Relaxed structures from a DFT study of Ta on Si's site at the C core of the basal 90° Shockley partial in SiC (P63mc)

They can include metastable forms and reference structures, such as a clean host or a free molecule. Learned potentials proposed many of the starting structures, and made any amorphous part.

The defect in the dipole's cell (C448Si447Ta, net moment 1 μB), relaxed in r2SCAN:
896
Lattice="19.5304 -20.1947 -1.4829 17.7455 20.1947 1.5496 0 0 12.3107" pbc="T T T"
C 6.999 -2.977 -0.08
Si 5.319 -2.249 -0.099
C 19.101 -17.97 -0.035
Si 20.899 -17.345 -0.033
C 20.983 -15.451 -0.009
C 15.689 -15.425 -0.016
Si 17.463 -14.803 -0.009
Si 22.776 -14.826 -0.001
C 17.5 -12.909 0.013
C 22.815 -12.92 0.025
Si 15.738 -12.278 0.013
Si 21.042 -12.286 0.022
Si 26.388 -12.312 0.05
C 10.429 -10.415 0.02
C 15.738 -10.399 0.032
C 21.053 -10.391 0.041
Si 13.966 -9.784 0.032
Si 19.274 -9.761 0.041
C 8.65 -7.949 0.001
Si 10.422 -7.355 0.033
C 31.812 -5.316 0.026
Si 6.933 -4.849 -0.036
Si 28.18 -4.575 0.036
C 33.733 -2.812 -0.01
C 28.17 -2.601 0
Si 31.966 -2.15 -0.025
C 26.399 -10.394 0.054
Si 24.62 -9.747 0.051
C 13.946 -7.907 0.052
C 19.253 -7.864 0.06
C 24.617 -7.83 0.066
C 29.973 -7.824 0.052
Si 15.701 -7.262 0.06
Si 21.025 -7.231 0.067
Si 26.4 -7.177 0.067
C 10.417 -5.505 0.058
C 15.652 -5.378 0.087
C 20.971 -5.339 0.088
C 26.384 -5.256 0.081
Si 12.144 -4.818 0.084
Si 17.399 -4.729 0.092
Si 22.74 -4.693 0.096
C 12.091 -2.931 0.139
C 17.29 -2.836 0.119
C 22.624 -2.799 0.126
Si 15.498 -2.218 0.133
Si 20.797 -2.187 0.12
Si 26.226 -2.075 0.132
C 20.579 -0.304 0.14
Si 18.772 0.323 0.13
Si 10.331 -2.379 0.198
C 15.256 -0.334 0.153
Si 13.424 0.279 0.197
Si 24.048 0.369 0.196
C 25.842 -0.22 0.301
C 9.885 -0.552 0.472
C 8.294 -0.547 1.113
C 29.62 -0.195 1.301
C 4.426 -2.876 1.446
Si 7.886 -2.385 1.442
Si 2.703 -2.213 1.45
C 2.918 -0.317 1.417
Si 4.742 0.296 1.376
Si 31.41 0.386 1.423
C 4.933 2.187 1.437
Si 6.773 2.776 1.45
Si 18.243 -17.333 1.506
C 23.655 -15.469 1.536
C 18.328 -15.442 1.527
Si 14.833 -14.778 1.527
Si 20.11 -14.812 1.533
C 14.858 -12.896 1.548
Si 13.092 -12.275 1.549
Si 7.768 -7.349 1.534
C 7.782 -5.491 1.515
C 30.998 -2.759 1.528
Si 34.666 -2.185 1.523
Si 29.208 -2.051 1.499
C 34.876 -0.292 1.487
Si 36.679 0.333 1.5
C 31.586 2.274 1.496
Si 33.36 2.881 1.51
Si 28.166 3.02 1.524
C 6.817 4.683 1.502
C 28.179 4.868 1.539
Si 29.949 5.45 1.537
Si 10.43 10.44 1.545
C 15.799 12.31 1.53
C 21.1 12.284 1.532
Si 17.583 12.932 1.526
Si 22.871 12.888 1.532
Si 12.241 12.975 1.528
C 17.642 14.824 1.504
C 22.908 14.765 1.508
Si 14.097 15.485 1.501
Si 19.432 15.452 1.498
C 19.55 17.349 1.466
Si 17.806 17.995 1.468
C 20.152 -12.913 1.556
C 25.488 -12.942 1.582
Si 18.384 -12.284 1.556
Si 23.712 -12.294 1.57
C 13.089 -10.409 1.566
C 18.39 -10.395 1.575
C 23.726 -10.388 1.585
Si 11.315 -9.809 1.561
Si 16.616 -9.767 1.575
Si 21.943 -9.755 1.584
Si 27.292 -9.745 1.596
C 11.305 -7.947 1.57
C 16.592 -7.878 1.595
C 21.93 -7.851 1.602
C 27.296 -7.817 1.603
Si 13.058 -7.3 1.59
Si 18.356 -7.244 1.602
Si 23.708 -7.209 1.608
Si 29.08 -7.17 1.59
C 13.025 -5.426 1.617
C 18.3 -5.357 1.626
C 23.667 -5.31 1.628
C 29.092 -5.235 1.577
Si 9.545 -4.91 1.598
Si 14.758 -4.754 1.629
Si 20.058 -4.714 1.632
Si 30.924 -4.659 1.562
Si 25.447 -4.645 1.631
C 21.25 2.229 1.647
C 26.431 2.389 1.638
Si 17.703 2.838 1.641
Si 22.988 2.876 1.645
C 12.238 4.676 1.608
C 17.616 4.727 1.612
C 22.922 4.761 1.61
Si 8.624 5.294 1.569
Si 14.022 5.333 1.606
Si 19.38 5.365 1.608
Si 24.664 5.431 1.595
C 8.635 7.225 1.56
C 13.992 7.241 1.58
C 19.34 7.258 1.583
C 24.643 7.301 1.575
C 29.954 7.319 1.557
Si 12.204 7.866 1.572
Si 17.559 7.88 1.579
Si 22.869 7.895 1.578
Si 28.18 7.921 1.56
C 12.207 9.78 1.552
C 17.55 9.771 1.557
C 22.857 9.767 1.56
Si 15.776 10.408 1.551
Si 21.089 10.397 1.555
Si 26.398 10.381 1.562
C 9.555 -3.079 1.68
C 14.661 -2.86 1.664
C 19.941 -2.821 1.657
C 25.353 -2.746 1.669
Si 12.879 -2.258 1.686
Si 18.134 -2.201 1.658
Si 23.49 -2.157 1.669
C 17.923 -0.316 1.67
C 23.221 -0.279 1.721
Si 16.109 0.31 1.682
Si 21.421 0.338 1.682
C 10.511 2.096 1.664
C 15.941 2.203 1.652
Si 12.306 2.774 1.654
C 12.578 -0.375 1.766
Si 10.704 0.2 1.908
Si 26.624 0.544 1.883
Si 7.485 0.211 2.757
Si 28.832 0.548 2.805
C 5.611 -0.358 2.882
C 19.101 -17.97 3.043
Si 20.899 -17.345 3.044
Si 6.931 -4.852 3.038
C 6.999 -2.979 2.983
Si 5.322 -2.252 2.971
C 32.235 -0.263 2.975
Si 2.063 0.323 2.962
Si 34.033 0.349 3.02
C 7.682 2.109 2.978
C 2.237 2.214 2.985
C 34.204 2.239 3.047
C 29.008 2.394 3.041
Si 4.052 2.829 2.982
Si 30.767 2.942 3.043
Si 5.928 5.336 3.041
C 14.974 14.841 3.044
C 20.286 14.807 3.042
Si 22.066 15.422 3.038
Si 16.775 15.465 3.038
C 16.89 17.363 3.012
C 20.983 -15.45 3.069
C 15.689 -15.426 3.062
Si 17.463 -14.803 3.069
Si 22.775 -14.826 3.077
C 17.5 -12.909 3.09
C 22.815 -12.92 3.103
Si 15.738 -12.278 3.091
Si 21.042 -12.286 3.1
Si 26.389 -12.313 3.127
C 10.429 -10.419 3.096
C 15.738 -10.399 3.109
C 21.053 -10.391 3.118
C 26.4 -10.395 3.132
Si 13.965 -9.782 3.108
Si 19.274 -9.761 3.118
Si 24.62 -9.747 3.129
C 8.65 -7.953 3.078
C 13.946 -7.904 3.125
C 19.254 -7.865 3.138
C 24.617 -7.83 3.143
C 29.973 -7.824 3.13
Si 10.423 -7.361 3.107
Si 15.701 -7.261 3.136
Si 21.025 -7.231 3.144
Si 26.4 -7.177 3.145
C 10.417 -5.513 3.128
C 31.812 -5.317 3.104
Si 28.18 -4.575 3.114
C 33.733 -2.812 3.068
C 28.17 -2.601 3.078
Si 31.966 -2.15 3.053
C 9.527 4.63 3.126
C 25.546 4.831 3.135
C 30.812 4.815 3.07
Si 11.32 5.299 3.138
Si 16.711 5.354 3.146
Si 22.031 5.382 3.145
Si 27.301 5.465 3.089
C 11.31 7.222 3.113
C 16.672 7.252 3.121
C 21.996 7.267 3.12
C 27.295 7.325 3.097
Si 9.531 7.868 3.099
Si 14.885 7.873 3.116
Si 20.22 7.883 3.118
Si 25.52 7.912 3.11
C 9.537 9.791 3.086
C 14.882 9.773 3.094
C 20.207 9.767 3.097
C 25.511 9.773 3.102
Si 13.105 10.417 3.088
Si 18.438 10.403 3.091
Si 23.738 10.386 3.096
C 13.126 12.329 3.07
C 18.456 12.299 3.069
C 23.74 12.26 3.076
Si 14.919 12.945 3.065
Si 20.233 12.918 3.066
C 15.65 -5.378 3.162
C 20.972 -5.34 3.166
C 26.384 -5.256 3.159
Si 12.143 -4.82 3.158
Si 17.398 -4.729 3.168
Si 22.741 -4.693 3.173
C 12.088 -2.934 3.21
C 17.285 -2.836 3.193
C 22.625 -2.799 3.203
Si 10.324 -2.4 3.222
Si 15.49 -2.219 3.203
Si 20.799 -2.187 3.197
Si 26.226 -2.075 3.21
C 15.26 -0.333 3.23
C 20.58 -0.304 3.216
Si 18.774 0.324 3.206
C 13.248 2.172 3.204
C 18.608 2.216 3.184
C 23.867 2.26 3.191
Si 9.543 2.697 3.152
Si 15.022 2.819 3.186
Si 20.359 2.851 3.18
Si 25.57 2.97 3.175
C 14.937 4.711 3.151
C 20.277 4.738 3.151
Si 13.432 0.281 3.277
Si 24.048 0.369 3.274
C 25.842 -0.22 3.379
C 9.898 -0.568 3.544
C 8.307 -0.558 4.186
C 29.62 -0.195 4.379
Si 4.751 0.295 4.446
C 4.418 -2.876 4.515
Si 7.881 -2.393 4.501
Si 2.699 -2.213 4.523
C 2.922 -0.317 4.49
Si 31.41 0.386 4.501
C 4.935 2.186 4.512
Si 6.776 2.769 4.524
C 19.543 17.349 4.543
Si 17.803 17.996 4.545
C 17.999 19.892 4.522
Si 18.243 -17.333 4.584
C 23.656 -15.47 4.612
C 18.328 -15.442 4.605
Si 14.834 -14.779 4.604
Si 20.11 -14.812 4.611
C 14.858 -12.897 4.626
C 20.152 -12.913 4.634
Si 13.093 -12.276 4.626
Si 18.384 -12.284 4.633
Si 23.713 -12.294 4.648
C 13.09 -10.411 4.642
Si 11.316 -9.814 4.637
C 11.308 -7.956 4.643
Si 7.766 -7.355 4.61
C 7.778 -5.499 4.59
Si 30.924 -4.66 4.64
C 30.998 -2.759 4.606
Si 34.666 -2.185 4.601
Si 29.208 -2.051 4.577
C 34.875 -0.292 4.565
Si 36.678 0.333 4.577
C 31.586 2.274 4.574
Si 33.36 2.881 4.588
Si 28.166 3.019 4.602
C 6.819 4.678 4.578
C 28.179 4.868 4.617
Si 8.626 5.289 4.646
Si 29.949 5.449 4.615
C 8.636 7.221 4.637
C 29.954 7.317 4.634
Si 12.204 7.865 4.65
Si 28.18 7.918 4.637
C 12.207 9.779 4.63
C 17.55 9.771 4.634
C 22.856 9.766 4.637
Si 10.43 10.44 4.623
Si 15.776 10.407 4.629
Si 21.088 10.396 4.632
Si 26.398 10.378 4.639
C 15.799 12.309 4.607
C 21.099 12.283 4.609
Si 17.582 12.931 4.603
Si 22.87 12.886 4.609
Si 12.242 12.975 4.606
C 17.64 14.824 4.581
C 22.905 14.763 4.584
Si 14.097 15.485 4.579
Si 19.429 15.451 4.575
C 25.488 -12.944 4.658
C 18.39 -10.395 4.653
C 23.726 -10.389 4.663
Si 16.616 -9.767 4.652
Si 21.944 -9.755 4.662
Si 27.292 -9.746 4.674
C 16.592 -7.878 4.671
C 21.93 -7.851 4.68
C 27.297 -7.818 4.68
Si 13.058 -7.303 4.664
Si 18.356 -7.244 4.679
Si 23.708 -7.209 4.686
Si 29.08 -7.17 4.668
C 13.024 -5.429 4.691
C 18.301 -5.357 4.702
C 23.667 -5.31 4.706
C 29.092 -5.235 4.654
Si 9.542 -4.926 4.662
Si 14.758 -4.755 4.704
Si 20.059 -4.714 4.709
Si 25.447 -4.645 4.709
C 9.548 -3.096 4.696
C 14.66 -2.861 4.737
C 19.942 -2.821 4.732
C 25.353 -2.746 4.746
Si 18.136 -2.201 4.731
Si 23.49 -2.157 4.747
C 17.927 -0.316 4.746
C 10.513 2.086 4.739
C 15.942 2.203 4.729
C 21.25 2.229 4.724
C 26.43 2.389 4.716
Si 12.307 2.771 4.731
Si 17.704 2.838 4.719
Si 22.988 2.876 4.723
C 12.238 4.674 4.686
C 17.616 4.727 4.69
C 22.922 4.76 4.688
Si 14.021 5.332 4.683
Si 19.38 5.365 4.685
Si 24.664 5.43 4.672
C 13.992 7.24 4.658
C 19.34 7.258 4.66
C 24.643 7.3 4.653
Si 17.559 7.879 4.656
Si 22.869 7.894 4.655
Si 12.877 -2.261 4.756
C 12.586 -0.378 4.843
C 23.221 -0.279 4.799
Si 16.115 0.31 4.758
Si 21.421 0.338 4.76
Si 10.714 0.188 4.983
Si 26.624 0.544 4.961
Si 7.487 0.206 5.834
Si 28.832 0.548 5.882
C 6.973 -2.984 6.033
Si 5.308 -2.251 6.037
C 5.61 -0.359 5.956
Si 2.065 0.322 6.037
C 19.101 -17.97 6.12
Si 20.899 -17.345 6.122
C 20.983 -15.451 6.146
C 15.689 -15.426 6.14
Si 17.463 -14.803 6.147
Si 6.924 -4.859 6.109
C 33.733 -2.812 6.146
Si 31.966 -2.15 6.131
C 32.235 -0.263 6.053
Si 34.033 0.349 6.098
C 7.684 2.104 6.054
C 2.238 2.214 6.061
C 34.204 2.239 6.125
C 29.008 2.394 6.119
Si 4.053 2.828 6.058
Si 30.767 2.942 6.121
C 30.812 4.815 6.148
Si 5.929 5.334 6.117
C 13.126 12.329 6.148
C 18.455 12.299 6.146
Si 14.919 12.944 6.143
Si 20.231 12.917 6.143
C 14.974 14.841 6.122
C 20.283 14.806 6.118
Si 22.062 15.421 6.113
Si 16.775 15.465 6.116
C 16.891 17.363 6.091
Si 22.776 -14.826 6.155
C 17.5 -12.909 6.168
C 22.815 -12.921 6.18
Si 15.738 -12.279 6.168
Si 21.042 -12.287 6.177
Si 26.389 -12.313 6.204
C 10.43 -10.418 6.176
C 15.739 -10.4 6.187
C 21.053 -10.391 6.196
C 26.4 -10.395 6.209
Si 13.966 -9.785 6.184
Si 19.274 -9.761 6.196
Si 24.62 -9.747 6.206
C 8.647 -7.959 6.154
C 13.946 -7.908 6.2
C 19.253 -7.865 6.216
C 24.617 -7.83 6.221
C 29.973 -7.824 6.208
Si 10.424 -7.375 6.178
Si 15.701 -7.263 6.212
Si 21.025 -7.231 6.222
Si 26.4 -7.177 6.223
C 10.42 -5.534 6.19
C 15.653 -5.379 6.236
C 20.971 -5.34 6.244
C 26.384 -5.256 6.237
C 31.812 -5.317 6.182
Si 12.142 -4.829 6.233
Si 17.399 -4.729 6.244
Si 28.18 -4.575 6.191
C 28.169 -2.601 6.156
Si 10.312 -2.416 6.236
Si 9.546 2.69 6.229
C 9.528 4.626 6.203
C 14.937 4.711 6.228
C 20.276 4.737 6.229
C 25.546 4.831 6.213
Si 11.32 5.297 6.215
Si 16.711 5.354 6.224
Si 22.031 5.381 6.222
Si 27.301 5.465 6.167
C 11.311 7.221 6.191
C 16.672 7.252 6.199
C 21.996 7.266 6.198
C 27.295 7.325 6.175
Si 9.531 7.867 6.176
Si 14.885 7.873 6.193
Si 20.22 7.883 6.195
Si 25.52 7.91 6.187
C 9.537 9.79 6.163
C 14.882 9.773 6.171
C 20.207 9.766 6.174
C 25.511 9.77 6.179
Si 13.105 10.417 6.166
Si 18.437 10.403 6.169
Si 23.737 10.384 6.174
C 23.738 12.257 6.153
Si 22.74 -4.693 6.251
C 12.084 -2.94 6.282
C 17.291 -2.837 6.266
C 22.624 -2.799 6.281
Si 15.501 -2.218 6.271
Si 20.797 -2.187 6.275
Si 26.226 -2.075 6.288
C 15.268 -0.334 6.303
C 20.579 -0.304 6.295
Si 18.773 0.322 6.285
C 13.249 2.172 6.28
C 18.607 2.215 6.262
C 23.867 2.26 6.269
Si 15.023 2.819 6.263
Si 20.358 2.851 6.258
Si 25.57 2.97 6.252
Si 13.442 0.282 6.35
Si 24.048 0.369 6.352
C 25.842 -0.22 6.457
C 9.895 -0.589 6.625
C 8.291 -0.566 7.271
Si 7.845 -2.398 7.545
C 29.62 -0.195 7.457
Si 4.747 0.294 7.521
C 9.462 -3.177 7.618
C 4.433 -2.876 7.599
Si 2.707 -2.214 7.604
C 2.921 -0.318 7.566
C 34.877 -0.292 7.642
Si 31.41 0.386 7.578
C 4.935 2.185 7.589
Si 6.777 2.769 7.601
C 19.549 17.349 7.623
Si 17.806 17.995 7.624
C 18 19.891 7.598
Si 18.244 -17.333 7.661
C 23.656 -15.47 7.69
C 18.328 -15.442 7.682
Si 14.833 -14.778 7.682
Si 20.11 -14.812 7.688
C 14.858 -12.895 7.704
C 20.152 -12.913 7.711
C 25.488 -12.944 7.735
Si 13.092 -12.274 7.704
Si 18.384 -12.284 7.711
Si 23.713 -12.294 7.725
C 13.089 -10.407 7.72
C 18.39 -10.395 7.73
C 23.726 -10.389 7.741
Si 11.314 -9.808 7.719
Si 16.615 -9.767 7.73
Si 21.943 -9.755 7.74
C 11.303 -7.945 7.727
C 16.591 -7.877 7.75
Si 7.757 -7.366 7.686
Si 13.061 -7.31 7.739
Si 29.08 -7.17 7.746
C 7.76 -5.519 7.665
C 29.092 -5.235 7.732
Si 9.521 -4.966 7.707
Si 30.924 -4.66 7.718
C 30.998 -2.759 7.683
Si 34.667 -2.185 7.679
Si 29.208 -2.051 7.654
Si 36.68 0.333 7.655
C 31.586 2.274 7.652
Si 33.36 2.881 7.666
Si 28.166 3.02 7.679
C 6.819 4.678 7.654
C 28.179 4.868 7.695
Si 8.627 5.288 7.723
Si 29.949 5.449 7.692
C 8.636 7.221 7.714
C 13.992 7.24 7.736
C 19.34 7.257 7.738
C 24.643 7.3 7.731
C 29.955 7.318 7.712
Si 12.204 7.865 7.727
Si 17.559 7.879 7.734
Si 22.869 7.892 7.733
Si 28.181 7.919 7.716
C 12.207 9.779 7.707
C 17.55 9.771 7.712
C 22.855 9.763 7.715
Si 10.43 10.44 7.701
Si 15.776 10.408 7.706
Si 21.087 10.395 7.71
Si 26.397 10.375 7.716
C 15.799 12.31 7.685
C 21.096 12.281 7.686
Si 17.583 12.931 7.681
Si 22.867 12.883 7.686
Si 12.242 12.975 7.684
C 17.642 14.824 7.659
C 22.9 14.76 7.659
Si 14.098 15.485 7.657
Si 19.431 15.451 7.653
Si 27.292 -9.746 7.751
C 21.93 -7.851 7.758
C 27.296 -7.818 7.758
Si 18.355 -7.244 7.757
Si 23.708 -7.209 7.763
C 13.032 -5.442 7.76
C 18.299 -5.356 7.78
C 23.667 -5.31 7.784
Si 14.763 -4.757 7.777
Si 20.057 -4.714 7.787
Si 25.447 -4.645 7.787
C 14.68 -2.863 7.802
C 19.939 -2.822 7.811
C 25.353 -2.746 7.824
Si 12.905 -2.259 7.821
Si 18.132 -2.202 7.811
Si 23.489 -2.157 7.825
C 17.924 -0.317 7.825
Si 16.111 0.308 7.838
Si 21.42 0.338 7.838
C 10.515 2.081 7.814
C 15.94 2.201 7.808
C 21.25 2.229 7.802
C 26.43 2.389 7.793
Si 12.306 2.767 7.808
Si 17.702 2.837 7.797
Si 22.988 2.876 7.801
C 12.238 4.672 7.764
C 17.616 4.726 7.768
C 22.922 4.76 7.765
Si 14.021 5.332 7.761
Si 19.38 5.365 7.763
Si 24.664 5.43 7.75
C 12.598 -0.377 7.913
C 23.22 -0.279 7.877
Si 26.624 0.544 8.038
Si 10.71 0.174 8.077
Si 7.462 0.215 8.922
C 5.596 -0.359 9.033
Si 28.832 0.548 8.96
C 7.021 -2.975 9.139
Si 5.329 -2.251 9.126
C 32.236 -0.263 9.131
Si 2.067 0.321 9.115
C 7.683 2.11 9.132
C 2.239 2.213 9.139
Si 4.054 2.827 9.136
C 19.102 -17.97 9.198
Si 20.9 -17.345 9.199
C 20.983 -15.451 9.224
C 15.689 -15.425 9.217
Si 17.463 -14.802 9.224
Si 22.776 -14.826 9.232
C 17.5 -12.909 9.246
Si 15.737 -12.278 9.246
C 8.649 -7.949 9.233
Si 6.937 -4.853 9.192
C 33.734 -2.812 9.224
C 28.169 -2.601 9.234
Si 31.966 -2.15 9.208
Si 34.034 0.349 9.176
C 34.204 2.239 9.202
C 29.008 2.394 9.196
Si 30.767 2.943 9.198
C 30.812 4.816 9.226
Si 5.93 5.334 9.194
Si 27.301 5.465 9.245
C 9.537 9.79 9.24
C 14.882 9.773 9.249
Si 13.105 10.417 9.243
Si 18.438 10.403 9.247
C 13.126 12.329 9.225
C 18.456 12.299 9.224
C 23.731 12.25 9.231
Si 14.919 12.945 9.22
Si 20.232 12.918 9.222
C 14.974 14.841 9.199
C 20.287 14.807 9.197
Si 22.067 15.421 9.192
Si 16.776 15.465 9.194
C 16.892 17.363 9.168
C 22.815 -12.921 9.258
Si 21.042 -12.287 9.255
Si 26.389 -12.313 9.282
C 10.429 -10.416 9.254
C 15.738 -10.399 9.265
C 21.053 -10.391 9.274
C 26.4 -10.395 9.287
Si 13.965 -9.782 9.264
Si 19.274 -9.761 9.274
Si 24.62 -9.747 9.284
C 13.944 -7.905 9.282
C 19.252 -7.864 9.293
C 24.617 -7.83 9.299
C 29.973 -7.824 9.285
Si 10.421 -7.348 9.264
Si 15.699 -7.261 9.292
Si 21.024 -7.231 9.3
Si 26.4 -7.177 9.3
C 10.414 -5.477 9.279
C 15.649 -5.376 9.317
C 20.971 -5.34 9.321
C 26.384 -5.256 9.314
C 31.812 -5.317 9.259
Si 12.179 -4.853 9.311
Si 17.397 -4.729 9.323
Si 22.74 -4.693 9.329
Si 28.18 -4.575 9.269
C 17.285 -2.836 9.348
Ta 10.313 -2.365 9.269
C 18.607 2.215 9.34
C 23.867 2.26 9.346
Si 9.547 2.688 9.308
Si 15.02 2.818 9.342
Si 20.358 2.851 9.336
Si 25.57 2.97 9.33
C 9.528 4.627 9.28
C 14.937 4.711 9.306
C 20.276 4.737 9.307
C 25.546 4.831 9.29
Si 11.321 5.298 9.292
Si 16.711 5.353 9.301
Si 22.031 5.381 9.3
C 11.311 7.222 9.268
C 16.672 7.252 9.276
C 21.996 7.267 9.276
C 27.295 7.326 9.253
Si 9.531 7.867 9.253
Si 14.885 7.874 9.271
Si 20.22 7.883 9.274
Si 25.52 7.911 9.266
C 20.207 9.767 9.253
C 25.511 9.772 9.259
Si 23.734 10.38 9.252
C 12.23 -3.001 9.368
C 22.623 -2.799 9.359
Si 15.49 -2.221 9.359
Si 20.797 -2.187 9.353
Si 26.226 -2.075 9.366
C 15.26 -0.336 9.387
C 20.578 -0.304 9.373
Si 13.432 0.278 9.43
Si 18.772 0.322 9.363
Si 24.048 0.369 9.429
C 13.246 2.171 9.361
C 25.842 -0.22 9.534
C 9.785 -0.427 9.742
C 8.218 -0.514 10.396
C 29.62 -0.195 10.534
C 2.921 -0.318 10.647
Si 4.746 0.294 10.605
Si 18.244 -17.333 10.739
C 7.783 -5.487 10.748
C 4.435 -2.874 10.678
Si 7.868 -2.361 10.691
Si 2.708 -2.213 10.681
Si 29.208 -2.051 10.732
C 34.877 -0.292 10.72
Si 36.68 0.333 10.732
Si 31.41 0.386 10.656
C 4.935 2.185 10.668
C 31.586 2.274 10.729
Si 6.776 2.772 10.68
Si 33.36 2.881 10.743
C 6.819 4.68 10.732
C 17.643 14.824 10.737
C 22.909 14.765 10.74
Si 14.098 15.485 10.735
Si 19.433 15.452 10.731
C 19.55 17.349 10.7
Si 17.807 17.995 10.701
C 18.002 19.891 10.676
C 23.656 -15.47 10.768
C 18.328 -15.442 10.76
Si 14.833 -14.778 10.76
Si 20.11 -14.812 10.766
C 14.857 -12.895 10.781
C 20.152 -12.913 10.789
C 25.488 -12.943 10.814
Si 13.092 -12.273 10.782
Si 18.384 -12.284 10.789
Si 23.713 -12.294 10.803
C 13.088 -10.406 10.799
C 18.39 -10.395 10.808
C 23.726 -10.388 10.818
Si 11.313 -9.805 10.794
Si 16.615 -9.767 10.808
Si 21.943 -9.755 10.817
Si 27.291 -9.746 10.829
C 11.303 -7.94 10.803
C 16.591 -7.877 10.828
C 21.93 -7.851 10.835
C 27.296 -7.817 10.835
Si 7.769 -7.346 10.767
Si 13.061 -7.308 10.828
Si 18.355 -7.244 10.835
Si 23.708 -7.209 10.841
Si 29.08 -7.17 10.823
C 29.092 -5.235 10.81
Si 9.543 -4.905 10.841
Si 30.924 -4.659 10.795
C 30.998 -2.759 10.761
Si 34.667 -2.185 10.756
Si 28.166 3.02 10.757
C 12.242 4.682 10.841
C 17.616 4.726 10.845
C 22.922 4.76 10.843
C 28.179 4.868 10.772
Si 8.626 5.29 10.799
Si 14.023 5.336 10.839
Si 19.38 5.365 10.841
Si 24.664 5.43 10.828
Si 29.949 5.45 10.77
C 8.636 7.222 10.791
C 13.994 7.243 10.813
C 19.34 7.258 10.816
C 24.643 7.301 10.809
C 29.954 7.319 10.79
Si 12.205 7.866 10.805
Si 17.559 7.88 10.812
Si 22.869 7.893 10.812
Si 28.18 7.92 10.793
C 12.207 9.78 10.785
C 17.55 9.771 10.79
C 22.856 9.765 10.795
Si 10.43 10.44 10.778
Si 15.776 10.408 10.784
Si 21.088 10.397 10.788
Si 26.399 10.381 10.796
C 15.799 12.31 10.763
C 21.099 12.284 10.765
Si 17.583 12.932 10.759
Si 22.87 12.887 10.765
Si 12.242 12.975 10.761
C 13.03 -5.44 10.86
C 18.299 -5.356 10.858
C 23.667 -5.31 10.861
Si 14.761 -4.755 10.865
Si 20.057 -4.714 10.865
Si 25.447 -4.645 10.864
C 14.677 -2.861 10.908
C 19.939 -2.821 10.889
C 25.353 -2.746 10.902
Si 12.897 -2.258 10.929
Si 18.132 -2.202 10.89
Si 23.489 -2.157 10.902
C 17.923 -0.317 10.904
Si 16.109 0.308 10.916
Si 21.42 0.338 10.916
C 10.521 2.123 10.911
C 15.94 2.201 10.885
C 21.25 2.229 10.88
C 26.431 2.389 10.871
Si 12.309 2.783 10.89
Si 17.702 2.837 10.874
Si 22.988 2.876 10.879
C 9.546 -3.073 10.995
C 12.564 -0.378 10.99
C 23.22 -0.279 10.954
Si 26.624 0.544 11.116
Si 10.688 0.227 11.154
Si 7.446 0.227 12.008
Si 28.832 0.548 12.038
C 5.591 -0.356 12.127
C 32.235 -0.263 12.208
Si 2.066 0.322 12.194
C 7.678 2.12 12.217
C 2.238 2.213 12.217
Si 4.053 2.828 12.214
C 16.892 17.363 12.245
Si 34.034 0.349 12.253
C 34.204 2.239 12.28
C 29.009 2.394 12.274
Si 30.767 2.943 12.276
C 30.812 4.816 12.304
Si 5.929 5.335 12.272
Si 27.301 5.466 12.322
C 11.311 7.224 12.346
C 27.295 7.326 12.331
Si 9.53 7.868 12.331
Si 14.885 7.874 12.349
Si 25.52 7.913 12.343
C 9.537 9.791 12.318
C 14.882 9.774 12.327
C 20.207 9.767 12.33
C 25.512 9.774 12.336
Si 13.105 10.418 12.321
Si 18.438 10.404 12.325
Si 23.738 10.387 12.329
C 13.126 12.329 12.303
C 18.457 12.3 12.302
C 23.741 12.262 12.309
Si 14.919 12.945 12.298
Si 20.233 12.919 12.3
C 14.974 14.841 12.277
C 20.288 14.808 12.275
Si 22.069 15.423 12.271
Si 16.776 15.465 12.272
C 13.248 2.172 12.438
C 18.607 2.215 12.417
C 23.867 2.26 12.424
Si 9.542 2.709 12.39
Si 15.022 2.818 12.42
Si 20.358 2.851 12.414
Si 25.57 2.97 12.408
C 9.525 4.638 12.361
C 14.937 4.711 12.384
C 20.276 4.737 12.384
C 25.546 4.832 12.368
Si 11.321 5.302 12.37
Si 16.711 5.354 12.379
Si 22.031 5.381 12.378
C 16.672 7.252 12.354
C 21.996 7.267 12.354
Si 20.22 7.883 12.351
C 18.001 19.891 13.754
